Compound  System  Method  Remark  Result
oxidation of the Ge–Si bond in SiGe (modeled by the cluster GeH2(OH)-SiH3) by H2O2 combined with NH3 in aqueous solution  stepwise oxidation mechanism, with 3 additional explicit waters, etchant as a preformed complex at 1 M  PBE0-D3(BJ)/SMD//B3LYP-D4  this method missed its lab check; ωB97M-V's barriers for Ge and SiGe are far above those from measured etch rates  activation free energy at 25 °C (largest rise from the reactants or any earlier minimum) 62.5 kJ/mol; lg(k/s⁻¹) per bond from Eyring theory at 25 °C and c(preassociated etchant) = 1 mol/L 1.8
SiO2 on pseudomorphic Si0.75Ge0.25(110) with the in-plane lattice constant of Si  Si dangling bond (backed by three Si, a centre of the Pb family) with added Cl near the interface, in the Si0.75Ge0.25, 1.0 Å away from interface 1  r2SCAN  one site in one model; the site was built around H, so may be tight; a lower structure may be missing; not checked against measurements  dissociation energy for release of a free Cl atom, defect charge q = 0 in both initial and final states 3.88 eV; binding energy (BE) relative to gas-phase atomic Cl (EF − E_VBM = 0 in Si0.75Ge0.25, positive means bound) 3.88 eV; Cl removal energy referenced to the free atom at EF = (Ec + Ev)/2 of Si0.75Ge0.25 (positive if bound) 3.88 eV; binding energy relative to an isolated Cl atom with the Fermi level at the conduction band minimum of Si0.75Ge0.25 (positive = bound) 3.73 eV